orthorhombic NbHf$_2$N [Cmmm, no. 65]; r2SCAN+SOC; formation enthalpy -0.87 eV/atom
tetragonal Zn$_2$Fe$_2$La$_4$BC [I4/mmm, no. 139]; r2SCAN meta-GGA (remark: doubtful); formation enthalpy -0.08 eV/atom
cubic AlAgSr$_2$ [Fm-3m, no. 225]; MACE-MPA-0 (machine-learned potential); formation enthalpy -0.16 eV/atom
TaNb2 [Cmmm]; BLYP (remark: doubtful: it includes the strain energy of another functional's geometry); formation enthalpy 0.02 eV/atom
CaGaN [P4/mmm]; RPA@r2SCAN; formation enthalpy -0.45 eV/atom
Co2InGe2 [P-3m1]; BLYP; formation enthalpy 0.08 eV/atom
tetragonal CuPN$_2$ [I-42d, no. 122]; r2SCAN+rVV10; formation enthalpy -0.33 eV/atom
tetragonal CrV$_2$Ti [P4/mmm, no. 123]; rSCAN (remark: doubtful: it includes the strain energy of another functional's geometry); formation enthalpy 0.09 eV/atom
triclinic Ga$_5$InSb$_4$As$_2$ [P1, no. 1]; r2SCAN meta-GGA; formation enthalpy -0.27 eV/atom
tetragonal NbHf$_2$As [P4/mmm, no. 123]; SCAN+rVV10; formation enthalpy -0.52 eV/atom
Ta4Al3 [P6/mmm]; r2SCAN meta-GGA; formation enthalpy -0.26 eV/atom
monoclinic Be$_2$Si$_2$P$_3$Sb [C2, no. 5]; HSE06 hybrid DFT; formation enthalpy -0.29 eV/atom
orthorhombic CuPdCa$_2$N$_2$ [Pmmm, no. 47]; HSE06 hybrid DFT (remark: doubtful: it includes the strain energy of another functional's geometry); formation enthalpy -0.50 eV/atom
tetragonal ZnCaLi$_2$Sb$_2$ [P-4m2, no. 115]; PET-OMat-S (machine-learned potential); formation enthalpy -0.53 eV/atom
AgTaCu2 [P-6m2]; rev-vdW-DF2 (remark: doubtful: it includes the strain energy of another functional's geometry); formation enthalpy 0.18 eV/atom
monoclinic Sr$_4$As$_2$ClBr [P2/m, no. 10]; WC (remark: doubtful: it includes the strain energy of another functional's geometry); formation enthalpy -1.67 eV/atom
cubic ReMoV$_2$ [F-43m, no. 216]; MACE-MPA-0 (machine-learned potential); formation enthalpy -0.24 eV/atom
rhombohedral Mg$_5$S$_2$SeTe$_2$ [R3m, no. 160]; DFT (PBEsol); formation enthalpy -1.10 eV/atom
rhombohedral GaNb$_2$C [R3m, no. 160]; vdW-DF2; formation enthalpy -0.46 eV/atom
tetragonal Zn$_2$RuZr$_2$ [I4/mmm, no. 139]; optB88-vdW (remark: doubtful: it includes the strain energy of another functional's geometry); formation enthalpy -0.32 eV/atom
AgAsCO [P21/m]; r2SCAN meta-GGA (remark: doubtful: it includes the strain energy of another functional's geometry); formation enthalpy -0.07 eV/atom
monoclinic Al$_3$InN$_3$Sb [Pm, no. 6]; DFT-LDA; formation enthalpy -0.65 eV/atom
hexagonal AuMgAs [P6$_3$mc, no. 186]; PET-MAD-S 1.6 (machine-learned potential); formation enthalpy -0.39 eV/atom
tetragonal RuTi$_2$Ta [P4/mmm, no. 123]; HSE06 hybrid DFT (remark: doubtful: it includes the strain energy of another functional's geometry); formation enthalpy -0.47 eV/atom
La2Ni3PdAs4 [C222]; DFT (PBEsol); formation enthalpy -0.88 eV/atom
GeSiO4 [P2221]; MACE-MPA-0 (machine-learned potential); formation enthalpy -2.38 eV/atom
rhombohedral RhAgTe$_2$ [R-3m, no. 166]; AM05; formation enthalpy -0.04 eV/atom
cubic InZnCuTi [F-43m, no. 216]; HSE06 hybrid DFT; formation enthalpy -0.02 eV/atom
cubic La$_3$ZnO [Pm-3m, no. 221]; HSE06 hybrid DFT; formation enthalpy -1.28 eV/atom
orthorhombic ZnPtHf [Cmcm, no. 63]; vdW-DF2; formation enthalpy -0.84 eV/atom
Co3Al2Ge [Cmmm]; r2SCAN+rVV10; formation enthalpy -0.38 eV/atom
tetragonal InPt$_2$Sc [I-4m2, no. 119]; r2SCAN meta-GGA; formation enthalpy -0.96 eV/atom